Computed values

| Crystal | Space group | Case | Theory | Remark | Formation energy [eV] |
|---|---|---|---|---|---|
| zirconium sulfide (Zr3S) | P1, no. 1 | neutral Ar interstitial (Ar_i), S-rich limit, 32-atom supercell | DFT (r2SCAN) | - | 6.63 |
| YScAsSe | R3m, no. 160 | neutral Se vacancy (V_Se), pure-element reservoirs, 52-atom supercell | DFT (r2SCAN) | - | 4.80 |
| cadmium mercury zinc telluride (Cd3Hg2ZnTe6) | P1, no. 1 | neutral Te vacancy (V_Te) (site 1 of 6), pure-element reservoirs, 36-atom supercell | MS1 | doubtful: it includes the strain energy of another functional's geometry | 1.81 |
| lithium calcium silver arsenide (Li2CaAg2As2) | R-3m, no. 166 | neutral As on the Ag site (As_Ag), pure-element reservoirs, 28-atom supercell | LAK | doubtful: it includes the strain energy of another functional's geometry | 1.16 |
| Ga6P2As3Sb | Pmm2, no. 25 | neutral native As interstitial (As_i), pure-element reservoirs, 24-atom supercell | hybrid DFT (HSE06) | doubtful: it includes the strain energy of another functional's geometry | 3.45 |
| Cs2SbSnH | P-1 | neutral Cu interstitial, 30-atom cell, from the pure elements | DFT-PBEsol | - | 1.51 |
| Sr2MgAg4Ga3 intermetallic | P-4m2, no. 115 | neutral Mg on the Ag site (Mg_Ag) (site 1 of 3), pure-element reservoirs, 30-atom supercell | r²SCAN-L | doubtful: it includes the strain energy of another functional's geometry | -0.05 |
| Zr3In2Al | P4/mmm | neutral H interstitial, 24-atom cell, from the pure elements | DFT-PBEsol | - | -0.23 |
| titanium tantalum silicide (TiTaSi4) | F222, no. 22 | neutral Ti vacancy (V_Ti), pure-element reservoirs, 36-atom supercell | PET-OMat-S (machine-learned potential) | - | 3.89 |
| La2Ag4ZnAl3 intermetallic | C222, no. 21 | neutral Al vacancy (V_Al) (5-fold site), pure-element reservoirs, 30-atom supercell | PET-MAD-S 1.6 (machine-learned potential) | - | 1.26 |
| Lu2Ti2O7 | C2/m | neutral Ti vacancy, 33-atom cell, from the pure elements | SevenNet-l3i5+D3(BJ) (machine-learned potential) | - | 15.85 |
| nickel zinc arsenide (NiZnAs) | P4/nmm, no. 129 | neutral native Ni interstitial (Ni_i), pure-element reservoirs, 24-atom supercell | OFR2 | doubtful: it includes the strain energy of another functional's geometry | 0.43 |
| YGa4Al | Pmma | neutral Ga vacancy (next to 4 Al, 6 Ga and 2 Y), 48-atom cell, from the pure elements | DFT-PBEsol | doubtful: the cell, or its vacuum, may be too small for this result | 0.67 |
| Mn2PtNi5 intermetallic | Pbam, no. 55 | neutral Pt on the Mn site (Pt_Mn), pure-element reservoirs, 32-atom supercell | optPBE-vdW | doubtful: it includes the strain energy of another functional's geometry | 1.00 |
| calcium platinum gallium silicide (Ca2Pt4GaSi3) | P-4m2, no. 115 | neutral Si vacancy (V_Si) (4-fold site), pure-element reservoirs, 40-atom supercell | PET-OMAD-S (machine-learned potential) | - | 1.74 |
| tantalum tungsten molybdenum phosphide (TaWMoP3) | Pmm2, no. 25 | neutral W vacancy (V_W) (site 1 of 2), pure-element reservoirs, 48-atom supercell | DFT-PBEsol | - | 1.66 |
| YSc3In2N6 | P-3m1 | neutral In vacancy, 36-atom cell, from the pure elements | DFT (r2SCAN) | - | 5.73 |
| Ga4Al2PAs5 | P1 | neutral Al vacancy (site 1 of 2), 24-atom cell, from the pure elements | DFT (LDA) | doubtful: it includes the strain energy of another functional's geometry | 3.91 |
| Rh2Te | P31m | neutral Te vacancy (site 1 of 2), 27-atom cell, Rh-rich | PET-OMAD-S (machine-learned potential) | - | 2.23 |
| Ba8RhPt3 | R-3m | neutral Ba vacancy (next to 2 Pt and 1 Rh), 24-atom cell, from the pure elements | DFT-PBEsol | - | 2.69 |
| barium magnesium lanthanum selenide (Ba3MgLa3Se8) | R-3m, no. 166 | neutral La on the Ba site (La_Ba), pure-element reservoirs, 30-atom supercell | AM05 | doubtful: it includes the strain energy of another functional's geometry | 0.66 |
| TaPt4Zn3 intermetallic | P4/mmm, no. 123 | neutral Pt vacancy (V_Pt) (next to 4 Pt, 4 Ta and 4 Zn), pure-element reservoirs, 32-atom supercell | r²SCAN+SOC | - | 2.55 |
| SrPd2Al | P63/mmc | neutral Pd-on-Al antisite, 32-atom cell, from the pure elements | OFR2 | doubtful: it includes the strain energy of another functional's geometry | 1.15 |
| LaIr2GeP | P4/nmm, no. 129 | neutral P vacancy (V_P), pure-element reservoirs, 30-atom supercell | hybrid DFT (HSE06) | doubtful: it includes the strain energy of another functional's geometry | 3.36 |
| Si5C | Cmc21, no. 36 | neutral Si vacancy (V_Si) (site 5 of 5), C-rich limit, 60-atom supercell | DFT (LDA) | doubtful: it includes the strain energy of another functional's geometry | 1.79 |
| MgLa2Pd2 intermetallic | P4/mbm, no. 127 | neutral Pd vacancy (V_Pd), pure-element reservoirs, 30-atom supercell | DFT (r2SCAN) | - | 1.77 |
| K2LaRuO6 | Fm-3m | neutral O vacancy, 30-atom cell, from the pure elements | optB86b-vdW | doubtful: it includes the strain energy of another functional's geometry | 1.32 |
| ZrV3Mo2N6 | P3m1 | neutral Zr vacancy, 48-atom cell, from the pure elements | hybrid DFT (HSE06) | doubtful: it includes the strain energy of another functional's geometry | 2.33 |
| niobium gold carbide (Nb2AuC) | R-3m, no. 166 | neutral Nb vacancy (V_Nb), pure-element reservoirs, 28-atom supercell | DFT (r2SCAN) | - | 3.45 |
| BaPt4In intermetallic | F-43m, no. 216 | neutral In vacancy (V_In), pure-element reservoirs, 24-atom supercell | hybrid DFT (HSE06) | doubtful: it includes the strain energy of another functional's geometry | 0.95 |
| Hf4AuS8 | I-4m2 | neutral Au-on-Hf antisite, 26-atom cell, from the pure elements | hybrid DFT (HSE06) | doubtful: it includes the strain energy of another functional's geometry | 4.83 |
| beryllium copper chloride (BeCu2Cl4) | I-42m, no. 121 | neutral Cu vacancy (V_Cu), pure-element reservoirs, 35-atom supercell | r²SCAN+D3(BJ)-ATM | - | -0.16 |